Q: What does rev-vdW-DF2 give for a gold substitutional on zinc in Cd₃ZnS₃Te (P3m1) (1 of 4 replaced) (remark: doubtful)?
A: The total magnetic moment per cell is 0.244 μ_B and the maximum local spin moment is 0.037 μ_B.

Task: estimate the PBE0-1/3 result for a molybdenum substitutional on titanium in perovskite YTiO₃ (Pnma) (1 of 8 replaced).
Answer: theoretical gap between the highest occupied and lowest unoccupied levels 3.957 eV and total magnetic moment per cell 10 μ_B